[DD-r²SCAN] monoclinic HfO2 (P21/c), Sc on Hf's site next to interstitial Li, in its lowest form at each charge (remark: not checked against measurements): relaxation volume for q = +1, EF at the VBM = 1.8 Å³, V_rel (q = +1, EF = CBM) = 3.1 Å³
[hybrid DFT (HSE06)] Si (silicon), Cr_i–Al_Si, most stable geometry for each charge state: relaxation volume for q = +1, EF at the VBM = 12.5 Å³, V_rel (q = +1, EF = CBM) = 9.7 Å³, min. slope of formation energy vs. (001) biaxial tensile strain across orientational variants of the defect, q = +1, EF = VBM = -116 meV/%, largest (most positive) strain derivative of the formation energy among defect orientations, (001) biaxial tension, charge state +1, Fermi level at the valence band maximum = -56 meV/%, strain sensitivity of the defect formation energy under [110] uniaxial tensile stress, signed minimum over orientations (q = +1, Fermi level at VBM) = -66 meV/%, max. dE_f/dε over orientations (uniaxial stress ∥ [110], tensile ε > 0, q = +1, EF = E_VBM) = -6 meV/%
[DD-r²SCAN] zinc-blende InP (F-43m), Au on In's site, in its lowest form at each charge: relaxation volume for q = -1, EF at the VBM = -8.3 Å³, V_rel (q = -1, EF = CBM) = -22.4 Å³, min. slope of formation energy vs. (001) biaxial tensile strain across orientational variants of the defect, q = -1, EF = VBM = -36 meV/%, largest (most positive) strain derivative of the formation energy among defect orientations, (001) biaxial tension, charge state -1, Fermi level at the valence band maximum = 69 meV/%, strain sensitivity of the defect formation energy under [110] uniaxial tensile stress, signed minimum over orientations (q = -1, Fermi level at VBM) = -18 meV/%, max. dE_f/dε over orientations (uniaxial stress ∥ [110], tensile ε > 0, q = -1, EF = E_VBM) = 34 meV/%
[DD-r²SCAN] cuprite cuprous oxide, V_O–Zn_Cu, most stable geometry for each charge state (remark: not checked against measurements): relaxation volume for q = -1, EF at the VBM = -13.6 Å³, V_rel (q = -1, EF = CBM) = -16.9 Å³, min. slope of formation energy vs. (001) biaxial tensile strain across orientational variants of the defect, q = -1, EF = VBM = 24 meV/%, largest (most positive) strain derivative of the formation energy among defect orientations, (001) biaxial tension, charge state -1, Fermi level at the valence band maximum = 32 meV/%, strain sensitivity of the defect formation energy under [110] uniaxial tensile stress, signed minimum over orientations (q = -1, Fermi level at VBM) = -11 meV/%, max. dE_f/dε over orientations (uniaxial stress ∥ [110], tensile ε > 0, q = -1, EF = E_VBM) = 24 meV/%
[DFT (r2SCAN)] TaN (P-62m), I trapped at a vacancy of Ta, the lowest of the inequivalent Ta sites, I next to 3 N and 1 Ta (remark: rough, from a coarse k-mesh): trace of the relaxation volume tensor = 5.9 Å³
[DFT (r2SCAN)] 4H-SiC (P63mc), Cl on C's site next to Mg on Si's site, in its lowest form at each charge (remark: not checked against measurements): relaxation volume for q = +1, EF at the VBM = 15.7 Å³, V_rel (q = +1, EF = CBM) = 16.1 Å³, linear strain dependence of the formation energy under in-plane biaxial tension on (001), defect charge +1, Fermi level pinned at the valence band edge = -425 meV/%, strain sensitivity of the defect formation energy under [100] uniaxial tensile stress, signed minimum over orientations (q = +1, Fermi level at VBM) = -215 meV/%, max. dE_f/dε over orientations (uniaxial stress ∥ [100], tensile ε > 0, q = +1, EF = E_VBM) = -148 meV/%
[DFT (r2SCAN)] diamond-cubic Ge (Fd-3m), Si on Ge's site next to interstitial O, in its lowest form at each charge: relaxation volume in charge state 0 = 11.1 Å³, lower bound over defect orientations of the formation energy change per unit tensile biaxial strain in the (001) plane, defect charge 0 = -68 meV/%, upper bound over defect orientations of the formation energy change per unit tensile biaxial strain in the (001) plane, defect charge 0 = -63 meV/%, strain derivative of the defect formation energy for uniaxial stress along [110] (tensile strain positive), charge state 0, minimum over defect orientations = -78 meV/%, strain derivative of the defect formation energy for uniaxial stress along [110] (tensile strain positive), charge state 0, maximum over defect orientations = 10 meV/%
[DFT (r2SCAN)] ZnO (zinc oxide), V_O–In_Zn, most stable geometry for each charge state (remark: the pair may not be bound; not checked against measurements): relaxation volume for q = +3, EF at the VBM = 26.4 Å³, V_rel (q = +3, EF = CBM) = 31.3 Å³, linear strain dependence of the formation energy under in-plane biaxial tension on (001), defect charge +3, Fermi level pinned at the valence band edge = -345 meV/%, dE_f/dε (uniaxial stress ∥ [100], tensile ε > 0, q = +3, EF = E_VBM) = -91 meV/%
[DFT (r2SCAN)] Al3Ta (I4/mmm), interstitial C next to a vacancy of Al, vacancy on the 4d Al site, D022 structure: relaxation volume in a 256-site supercell = 5.7 Å³, nearest defect atom–Al distance = 1.96 Å, separation between the C defect and the vacancy center = 2.18 Å, QTAIM charge of the C defect atom = -2.76 e
[DFT (r2SCAN)] Ta2C (tantalum hemicarbide) (P-3m1), N_i migration, top of the 3D migration barrier, 6-fold Ta-coordinated N, host C off-lattice (remark: rough, from a coarse k-mesh): trace of the relaxation volume tensor = 8.4 Å³
[DD-r²SCAN] AlN (aluminum nitride), Zr_Al–Be_Al, most stable geometry for each charge state (remark: not checked against measurements): relaxation volume for q = -1, EF at the VBM = 5.7 Å³, V_rel (q = -1, EF = CBM) = -1.3 Å³, linear strain dependence of the formation energy under in-plane biaxial tension on (001), defect charge -1, Fermi level pinned at the valence band edge = -324 meV/%, strain sensitivity of the defect formation energy under [100] uniaxial tensile stress, signed minimum over orientations (q = -1, Fermi level at VBM) = -130 meV/%, max. dE_f/dε over orientations (uniaxial stress ∥ [100], tensile ε > 0, q = -1, EF = E_VBM) = -86 meV/%
[DD-r²SCAN] monoclinic zirconia (P21/c), Ta_Zr–Cl_O, most stable geometry for each charge state (remark: not checked against measurements): relaxation volume in charge state 0 = 1.7 Å³
[DD-r²SCAN] hexagonal lanthanum oxide (P-3m1), Zr_La–Y_La, most stable geometry for each charge state (remark: not checked against measurements): relaxation volume for q = -1, EF at the VBM = -6.8 Å³, V_rel (q = -1, EF = CBM) = -7.3 Å³, linear strain dependence of the formation energy under in-plane biaxial tension on (001), defect charge -1, Fermi level pinned at the valence band edge = 125 meV/%, strain sensitivity of the defect formation energy under [100] uniaxial tensile stress, signed minimum over orientations (q = -1, Fermi level at VBM) = -46 meV/%, max. dE_f/dε over orientations (uniaxial stress ∥ [100], tensile ε > 0, q = -1, EF = E_VBM) = 59 meV/%
[DD-r²SCAN] cubic scandium oxide (Ia-3), V_O–Zr_Sc, most stable geometry for each charge state (remark: not checked against measurements): relaxation volume in charge state 0 = 1.9 Å³
[hybrid DFT (HSE06)] beta-silicon nitride, Ti_Si–Si_N, most stable geometry for each charge state (remark: not checked against measurements): relaxation volume for q = +1, EF at the VBM = 17.9 Å³, V_rel (q = +1, EF = CBM) = 20.1 Å³, linear strain dependence of the formation energy under in-plane biaxial tension on (001), defect charge +1, Fermi level pinned at the valence band edge = -612 meV/%, strain sensitivity of the defect formation energy under [100] uniaxial tensile stress, signed minimum over orientations (q = +1, Fermi level at VBM) = -309 meV/%, max. dE_f/dε over orientations (uniaxial stress ∥ [100], tensile ε > 0, q = +1, EF = E_VBM) = -81 meV/%
[DFT (r2SCAN)] AlAs (aluminum arsenide), V_Al–Si_Al, most stable geometry for each charge state (remark: not checked against measurements): relaxation volume for q = -1, EF at the VBM = -14.2 Å³, V_rel (q = -1, EF = CBM) = -11.1 Å³, min. slope of formation energy vs. (001) biaxial tensile strain across orientational variants of the defect, q = -1, EF = VBM = 60 meV/%, largest (most positive) strain derivative of the formation energy among defect orientations, (001) biaxial tension, charge state -1, Fermi level at the valence band maximum = 84 meV/%, strain sensitivity of the defect formation energy under [110] uniaxial tensile stress, signed minimum over orientations (q = -1, Fermi level at VBM) = 5 meV/%, max. dE_f/dε over orientations (uniaxial stress ∥ [110], tensile ε > 0, q = -1, EF = E_VBM) = 63 meV/%